ordered Ba₀.₂₅Sr₀.₇₅O (#221), (110) surface, top layer a half layer of Sr₂O₂, then BaSrO₂, from the bulk band edges by HSE06 hybrid DFT => ionisation energy 3.87 eV
SrCuSbOSe₂ (#11), vanadium incorporated on the copper sublattice, in the growth regime where the defect forms most readily by r²SCAN with HSE06 band edges (remark: further charges may be stable) => defect formation energy at the valence band maximum (q = -2) 7.05 eV, defect formation energy at the valence band maximum (q = -3) 8.88 eV, defect formation energy at the valence band maximum (q = -4) 10.63 eV
YSi2 (P6/mmm), dilute Zn solute by r2SCAN meta-GGA (remark: it replaces Si) => ΔH_sol at saturation -0.39 eV, change in volume on solute incorporation 0.2 Å³ per solute atom, E_bind of the solute with its most strongly bound neighboring vacancy -0.57 eV
zinc telluride (ZnTe), complex of a tellurium monovacancy and nitrogen incorporated on the tellurium sublattice by HSE06 hybrid DFT (remark: the host may rearrange around N_Te–v_Te(-1); N_Te–v_Te can rearrange into a lower defect) => metastable acceptor ionization energy (0/-) 0.80 eV, metastable (0/-) CTL below the CBM 1.44 eV
Zr0.875Mn0.125O2 (P21/c), random alloy by r2SCAN meta-GGA => atomic volume 11.5 Å^3/atom
Ba₂CrNbO₆ (#194), (112̄2) surface, top layer O (out of BaO₃), then a half layer of BaO, O, Nb, BaO₂ (out of BaO₃), Cr, BaO₃, Cr, BaO₃, Nb, O, BaO, O, Nb, BaO₃ and Cr, from the bulk band edges by HSE06 hybrid DFT => ionisation energy 5.55 eV
BaAuP (#194), (101̄0) surface, top layer a half layer of Ba, then AuP by r²SCAN+rVV10 => mean of the two principal surface stresses (tension positive) -0.3 N/m
ZrTi₄N (#15), (201̄) surface, top layer a half layer of N, then ZrTi₄ by r2SCAN meta-GGA => work function φ 4.32 eV
chromium aluminium carbide MAX phase, isolated Mo impurity by r2SCAN meta-GGA (remark: it replaces Cr; with a chemical potential of -0.06 eV for the replaced atom) => dissolution energy from the elemental solute -0.03 eV
RhSbSe (#198), bromine incorporated on the selenium sublattice, in the growth regime where the defect forms most readily by r²SCAN with HSE06 band edges (remark: further charges may be stable) => formation energy (EF = Eg/2) 0.99 eV
diamond-cubic Ge (Fd-3m), Bi on Ge's site by HSE06 hybrid DFT (remark: shallow levels aren't counted) => most favorable charge state for all EF from VBM to CBM 1 e
zinc orthosilicate (Zn₂SiO₄) (#148), neutral oxygen monovacancy, 18f site at (0.0, 0.32, 0.75), O-rich conditions by r2SCAN meta-GGA => formation enthalpy 5.11 eV
Sc4PtZn2Ga (R-3m), (11-20) surface, ending in Sc4PtZn2Ga over Sc4PtZn2Ga by r2SCAN meta-GGA => work function φ 3.90 eV
hexagonal lanthanum(III) oxide (#164), complex of a lanthanum monovacancy and strontium incorporated on the lanthanum sublattice by HSE06 hybrid DFT => metastable (3-/4-) CTL above the VBM 1.31 eV, metastable (3-/4-) CTL below the CBM 3.99 eV
burpalite (Na₂CaZrSi₂O₇F₂), lithium incorporated on the calcium sublattice by r²SCAN with HSE06 band edges (remark: further charges may be stable) => PL FWHM (300 K, electron capture, initial charge 0) 0.88 eV
Al₂GeO₅ (#63), (100) surface, top layer Al₂GeO₅, then Al₂GeO₅, from the bulk band edges by HSE06 hybrid DFT => conduction band minimum below the vacuum level 1.99 eV
MgVO3 (Cmcm), (101) surface, ending in MgVO3 over MgVO3 by r2SCAN meta-GGA => empty surface state depth below EC 0.50 eV, mean of the two principal surface stresses (tension positive) 1.5 N/m
LiLa2SbO6 (P21/c), (010) surface, ending in O over O, from the bulk band edges by HSE06 hybrid DFT => conduction band minimum below the vacuum level 1.38 eV
KI₄ (#1) by r²SCAN+rVV10 => E_exf 10.2 meV Å⁻², exfoliation energy 56 meV/atom, monolayer density of states at the Fermi level 0.15 per eV per atom, vacuum level difference between the two sides of the monolayer 0.22 eV, single-layer thickness (outermost atoms, center to center) 4.76 Å
tungsten dinitride (WN₂) (#227), self-trapped electron polaron by r2SCAN meta-GGA (remark: no self-trapped carrier was found) => polaron self-trapping energy 0.00 eV
kesterite Ag₂ZnSiSe₄, silicon on the zinc site by r²SCAN with HSE06 band edges => ZPL position for electron capture by a center of charge +1 1.14 eV, E_rel (e⁻ capture at q = +1) 1.06 eV
aluminium selenide (Al₂Se₃) (#9), (010) surface, top layer Al, then AlSe₃, from the bulk band edges by HSE06 hybrid DFT => ionisation energy 6.26 eV
Ho2Zn(SO4)2(TeO3)2 (P-1), (001) surface, ending in Ho over O, from the bulk band edges by HSE06 hybrid DFT (remark: 4f levels left out) => ionisation energy 8.62 eV
Ta₁₋ₓMoₓ (x = 0.25) (#229), randomly mixed alloy by r2SCAN meta-GGA => average NN distance d(Ta–Ta) 2.85 Å, mean separation between nearest-neighbor tantalum and molybdenum atoms 2.80 Å, average NN distance d(Mo–Mo) 2.79 Å
Sn0.75Pt0.25O2 (P42/mnm), random alloy by r2SCAN meta-GGA => formation energy per atom -1.55 eV per atom
Bi₂Se₂S (#62), bismuth monovacancy, 4c site (0.01, 0.25, 0.17), most favorable growth conditions for this defect by r²SCAN+rVV10 with HSE06 band edges => formation energy (EF = Eg/2) 1.16 eV
Sr₂Mo₀.₂₅Ru₀.₇₅O₄ (#139), randomly mixed alloy by r²SCAN+U (remark: One of its two starts of the spins gave no result, and may have been far lower, so its energies are only upper limits) => formation energy per atom -2.53 eV per atom
BaYCuTe₃ (#63), barium on the yttrium site, in the growth regime where the defect forms most readily by r²SCAN+rVV10 with HSE06 band edges => defect formation energy at the valence band maximum (q = 0) 1.42 eV, defect formation energy at the valence band maximum (q = -1) 1.45 eV
dicobalt boride (Co₂B) (#140), isolated Sn impurity by r2SCAN meta-GGA (remark: it replaces Co) => ΔH_sol at saturation 2.60 eV, change in volume on solute incorporation 9.1 Å³ per solute atom
ordered Hf₀.₅Zr₀.₅O₂ (#7), complex of yttrium incorporated on the hafnium sublattice and fluorine incorporated on the oxygen sublattice, ordered alloy structure by r2SCAN meta-GGA => metastable acceptor ionization energy (0/-) 4.57 eV, metastable (-/2-) CTL above the VBM 4.50 eV
Zr(Te₁₋ₓSeₓ)₂ (x = 0.7595) (#164), randomly mixed alloy by r²SCAN+rVV10 => formation energy per atom -1.44 eV per atom
Cu2InAlSe4 (I-42m), Cu vacancy, in the growth that favours it most by r²SCAN with HSE06 band edges => formation energy (EF = Eg/2) -0.03 eV